Calculations on NaSbTe2 (R3m, no. 160) with PET-MAD-S 1.6 (machine-learned potential) yield a B0 of 27 GPa.

Calculations on Ba2IrZnN (P4/mmm, no. 123) with MACE-MPA-0 (machine-learned potential) yield a B0 of 41 GPa.

With GGA-PBEsol, we obtain for PtRh4Au4 (I4/mmm, no. 139) a B0 of 222 GPa.

With GGA-PBEsol, we obtain for Pt3Ag5 (R-3m, no. 166) a B0 of 176 GPa.